DFT results

According to transition-state theory on rev-vdW-DF2//r2SCAN+rVV10, the reaction [C4H10O3P]* + Ru(PhEt)(Et-chd) → [C4H10O3P]Ru(PhEt)* + Et-chd (Ru(PhEt)(Et-chd) = (1-ethyl-1,4-cyclohexadiene)(ethylbenzene)ruthenium) at a full inhibitor layer of butylphosphonic acid (bound by BuPO3H2 + OH* → PC4H10O3* + H2O; 0.7 per nm²) on methylated a-SiO2 representing SiOCH, with surface densities of 2.8 nm⁻² for Si-CH3 and 1.4 nm⁻² for OH (A = 1.45 nm², P = 10 Pa) (remark: not checked against measurements; from a constrained structure, not a true saddle; one patch of a glass that a learned potential made; the constraint may raise the top; the products lie above the transition state; the slab may have a lower form; with estimated vibrations) has a log10 of the net rate per site in s⁻¹, ignoring competing reactions (150 °C) of -31.3, a log10 of the net rate per site in s⁻¹, ignoring competing reactions (250 °C) of -25.3 and a log10 of the net rate per site in s⁻¹, ignoring competing reactions (350 °C) of -21.3.
According to transition-state theory on r2SCAN+rVV10, the reaction C6H5S* + H2O → PhSH + OH* at a full inhibitor layer of benzenethiol (bound by PhSH + NH2* → C6H5S* + NH3; 3.4 per nm²) on NH2/NH-terminated amorphous Si3N4 (4.3 NH2/nm², 4.3 NH/nm²) (A = 1.16 nm², P = 10 Pa) (remark: this method missed its lab check on layers' densities and losses; its edge-sharing tetrahedra may be unusually reactive; one patch of a glass that a learned potential made; the loss may only thin the layer; the slab has a lower form) has a log10 of the net rate per site in s⁻¹, ignoring competing reactions (150 °C) of -9.2, a log10 of the net rate per site in s⁻¹, ignoring competing reactions (250 °C) of -7.3, a log10 of the net rate per site in s⁻¹, ignoring competing reactions (350 °C) of -6.0 and a log10 of the net rate per site in s⁻¹, ignoring competing reactions (450 °C) of -5.0.
At the transition-state theory on rev-vdW-DF2//r2SCAN+rVV10 level, the reaction O-H* + AlMe2(OiPr) → O-AlMe(OiPr)* + CH4 (AlMe2(OiPr) = isopropoxodimethylaluminium) on amorphous Al2O3 film surface with an areal OH density of 7.2/nm² (A = 1.11 nm², P = 10 Pa) (remark: this method missed its lab check on sticking probabilities; includes a surface proton's move; one patch of a glass that a learned potential made; the slab has a lower form; with estimated vibrations) shows a log10 of the net rate per site in s⁻¹, ignoring competing reactions (150 °C) of 4.3, a log10 of the net rate per site in s⁻¹, ignoring competing reactions (250 °C) of 4.3, a log10 of the net rate per site in s⁻¹, ignoring competing reactions (350 °C) of 4.3 and a log10 of the net rate per site in s⁻¹, ignoring competing reactions (450 °C) of 4.3.
At the transition-state theory on optB88-vdW//r2SCAN+rVV10 level, the reaction MoCl5 → MoCl4* + Cl* at a full inhibitor layer of HCOOH (bound by HCOOH → CHO2* + ½ H2; 7.4 per nm²) on bare W(110) slab (A = 1.48 nm², P = 10 Pa) (remark: not checked against measurements; from a constrained structure, not a true saddle; the inhibitors move aside, over an unknown barrier; the product can fall back, so it assumes a further step that takes 1 s; the top may be a constrained point on the way into the layer; with estimated vibrations) shows a log10 of the net rate per site in s⁻¹, ignoring competing reactions (250 °C) of -6.0, a log10 of the net rate per site in s⁻¹, ignoring competing reactions (400 °C) of -5.3 and a log10 of the net rate per site in s⁻¹, ignoring competing reactions (550 °C) of -6.8.
At the transition-state theory on r2SCAN+rVV10 level, the reaction Hf(MeCp)2Me(OMe) → Hf(MeCp)2(OMe)* + Me* (Hf(MeCp)2Me(OMe) = methoxo(methyl)bis(methylcyclopentadienyl)hafnium) at a full inhibitor layer of ethanol (bound by EtOH → C2H5O* + ½ H2; 4.7 per nm²) on bare Cu(111) slab (A = 1.48 nm², P = 10 Pa) (remark: not checked against measurements; a product has no bond to the surface, and might desorb; no saddle was found; the inhibitors move aside, over an unknown barrier; the product can fall back, so it assumes a further step that takes 1 s; the products lie above the transition state; with estimated vibrations) shows a log10 of the net rate per site in s⁻¹, ignoring competing reactions (150 °C) of -23.2, a log10 of the net rate per site in s⁻¹, ignoring competing reactions (250 °C) of -21.7 and a log10 of the net rate per site in s⁻¹, ignoring competing reactions (350 °C) of -20.7.
According to transition-state theory on ωB97M-V//r2SCAN+rVV10, the reaction O-H* + HfCl4 → O-HfCl3* + HCl at a full inhibitor layer of aniline (bound by aniline + OH* → C6H6N* + H2O; 4.2 per nm²), less one molecule per cell, on amorphous HfO2 with 6.7 OH per nm² (1.19 nm² cell, gas at 10 Pa) (remark: not checked against measurements; from a constrained structure, not a true saddle; one patch of a glass that a learned potential made; the top may be a constrained point on the way into the layer; with estimated vibrations) has a log10 of the net rate per site in s⁻¹, ignoring competing reactions (150 °C) of 4.1, a log10 of the net rate per site in s⁻¹, ignoring competing reactions (250 °C) of 3.5 and a log10 of the net rate per site in s⁻¹, ignoring competing reactions (350 °C) of 2.8.
According to transition-state theory on r2SCAN+rVV10, the reaction [C2H2N3]H* + Ru(EtCp)2 → [C2H2N3]Ru(EtCp)* + EtCpH (Ru(EtCp)2 = bis(ethylcyclopentadienyl)ruthenium) at a full inhibitor layer of 1,2,4-triazole (bound by triazole → C2H3N3*; 3.8 per nm²), less one molecule per cell, on bare Ru(0001) slab (A = 1.57 nm², P = 10 Pa) (remark: not checked against measurements; an unconfirmed saddle; the separated products may be too high; with estimated vibrations) has a log10 of the net rate per site in s⁻¹, ignoring competing reactions (150 °C) of -15.5, a log10 of the net rate per site in s⁻¹, ignoring competing reactions (250 °C) of -12.8 and a log10 of the net rate per site in s⁻¹, ignoring competing reactions (350 °C) of -11.0.
At the transition-state theory on optB88-vdW//r2SCAN+rVV10 level, the reaction [C6H6N]H* + HfCl4 → [C6H6N]HfCl3* + HCl at a full inhibitor layer of aniline (bound by aniline → aniline*; 1.8 per nm²) on bare Pt(111) slab (A = 1.67 nm², P = 10 Pa) (remark: not checked against measurements; no saddle was found; the products lie above the transition state; with estimated vibrations) shows a log10 of the net rate per site in s⁻¹, ignoring competing reactions (150 °C) of -8.1, a log10 of the net rate per site in s⁻¹, ignoring competing reactions (250 °C) of -4.5 and a log10 of the net rate per site in s⁻¹, ignoring competing reactions (350 °C) of -3.4.